Computed values

HSE predicts that LiCu2TaSe4 in P-42m has a calculated largest energy gap near the Fermi level of 2.412 eV and a calculated E_gap (HOMO-LUMO) of 2.412 eV.
GGA-PBEsol predicts that the (110) surface of Fe2PtAu in P4/mmm (7.6 Å film) has a DOS within ~0.2 eV of EF of 0.851 states/eV per atom, a spin polarization P close to the Fermi level of -53.38 % and a maximum local spin moment of 3.033 Bohr magnetons.
r2SCAN+D3(BJ)-ATM+SOC predicts that the Au3Ag2Zn2(001) surface in C2/m (t_film = 6.3 Å) (remark: doubtful: it includes the strain energy of another functional's geometry) has a surface energy σ of 1.5 J/m².
r²SCAN gives a silver atom occupying a nickel lattice site in VNi in P4/nmm (1-in-16 replacement) a DOS within ~0.4 eV of EF of 0.910 states/eV per atom.
HISS predicts that the ordered Hf0.5Ti1.5CN(110) surface in P4mm (t_film = 8.7 Å) has a DOS within ~0.2 eV of EF of 0.162 states/eV per atom.
SevenNet-l3i5 (machine-learned potential) predicts that MnIr2Al3 in P4/mmm has a Voigt–Reuss–Hill shear modulus of 42.79 GPa, an isotropic Young's modulus in the Voigt–Reuss–Hill (VRH) scheme of 115.8 GPa, a C11 of 187.4 GPa, a C12 of 172.9 GPa, a C13 of 112.7 GPa and a C33 of 119.7 GPa.
HISS predicts that the (11-20) surface of LiInSe2 in R-3m (11.7 Å film) (remark: doubtful: it includes the strain energy of another functional's geometry) has a surface energy σ of 0.4 J/m².
GGA-PBEsol gives the Hf3Cr2N5(110) surface in I4/mmm (t_film = 8.8 Å) a DOS within ~0.2 eV of EF of 0.251 states/eV per atom and a maximum local spin moment of 2.934 Bohr magnetons.
HSEsol predicts that the (110) surface of BaO6Br2 in C2/c (12.3 Å film) has a calculated energy gap of 5.8 eV.
r²SCAN gives a nickel atom occupying a silicon lattice site in Ba3SiO5 in I4/mcm (1-in-4 replacement) a cell parameter a of 7.285 Å, a c lattice constant of 11.38 Å, an average distance from the dopant site to its 4 nearest neighbors of 1.796 Å and a relative change in mean atomic volume of 0.516 %.
GGA-PBEsol predicts that a neutral vacancy on the nickel sublattice (site 1 of 4) in Hf2Ni9Sn in P4/mmm (48-site supercell) has a DOS within ~0.4 eV of EF of 0.371 states/eV per atom.
HSE gives AlTiTaO6 in P4_2nm a formation enthalpy of -3.1 eV/atom.
r2SCAN+rVV10+SOC gives the Ba3SiI2(010) surface in Fddd (t_film = 10.4 Å) (remark: doubtful: it includes the strain energy of another functional's geometry) a surface energy σ of 0.4 J/m².
r2SCAN+D3(BJ) gives the (10-10) surface of Ca2Cu3Ga in P63/mmc (9.2 Å film) a calculated energy gap of 0.0 eV.
GGA-PBEsol predicts that a rhodium atom occupying a cobalt lattice site (next to 6 Co, 3 Ni and 3 Pd) in Co2Pd2Ni3 in R3m (Rh doping level: 12.5%) has a DOS within ~0.4 eV of EF of 1.343 states/eV per atom, a spin polarization P close to the Fermi level of -56.95 %, a net spin magnetization integrated over the cell of 23.61 Bohr magnetons and a maximum local spin moment of 1.909 Bohr magnetons.
GGA-PBEsol gives neutral interstitial oxygen in Ba8RhPt3 in R-3m (supercell size: 24 atoms, reference: pure elements) a formation energy of -3.8 eV.